DFT results

When HT-clinoenstatite magnesium metasilicate is calculated with r2SCAN meta-GGA, the unit-cell edge length a is 10.06 Å, the unit-cell parameter b is 8.700 Å and the unit-cell parameter c is 5.303 Å.
We ran GGA-PBE on a neutral N vacancy (site 1 of 6) in Ga5AlN6 (Cm) (periodic cell with 36 atoms) (remark: doubtful: the moment doesn't fit the electron count, so bands are partly filled on this k-mesh) and found that its total spin moment per cell is 0.576 μB and its largest on-site spin moment is 0.073 μB.
We ran r²SCAN+D3(BJ) on a nanosheet of Sn5ZnO6 (Pm) (N = 2 layers) (remark: doubtful) and found that its ionisation energy is 4.40 eV.
When a nanosheet of WMoS3Se (Pm) (N = 2 layers) is calculated with DFT-LDA, the mh* (harmonic average over directions) is 1.069 m_0.
We ran PBE+D3(BJ) on a nanosheet of WReS2Te2 (Pm) (1-layer) and found that its average nearest-neighbor distance is 2.494 Å, its out-of-plane distance between the outermost atoms is 3.946 Å, its unit-cell edge length a is 3.249 Å and its unit-cell parameter b is 5.708 Å.
When a (111) slab of Mo (molybdenum) (Im-3m) (d_slab = 4.5 Å) is calculated with r2SCAN meta-GGA (remark: doubtful), the average DOS within approximately ±0.2 eV of the Fermi level is 0.586 states/eV per atom.
When a (11-20)-cut slab of TaN (tantalum mononitride) (t ≈ 7 Å, outermost Ta atoms replaced with V) is calculated with RPBE, the work function φ is 3.85 eV.
We ran DFT-LDA on a neutral Se vacancy (site 2 of 5) in MgCdZn3Se5 (Imm2) (30-atom cell) and found that its computed largest spacing between adjacent energy levels near the Fermi level is 1.255 eV and its computed gap between the highest occupied and lowest unoccupied levels is 1.255 eV.
We ran PBEsol+D3(BJ) on a nanosheet of LiBiCl4 (C2/m) (N = 2 layers) and found that its computed smallest direct gap is 3.002 eV.
We ran WC on a Zn-for-In substitution (next to 6 Sb) in InSb (indium(III) antimonide) (Cmcm) (1-in-12 replacement) and found that its average DOS within approximately ±0.4 eV of the Fermi level is 0.400 states/eV per atom.
When N substituting for O (next to 2 Mg and 4 Zn) in MgZn3O4 (Pm-3m) (1 in 16) is calculated with GGA-PBE (remark: doubtful: it includes the strain energy of another functional's geometry), the ΔE_sub is 4.59 eV.
When a nanosheet of V2O2ClBr (Pmm2) (N = 2 layers) is calculated with PBE+D3(BJ), the DOS(EF) is 0.820 states/eV per atom, the spin polarisation in the vicinity of the Fermi level is 100 % and the largest on-site spin moment is 1.914 μB.